We ran r2SCAN meta-GGA on a CsCrN2(110) slab [Fd-3m] and found that its specific surface energy is 0.61 J m⁻².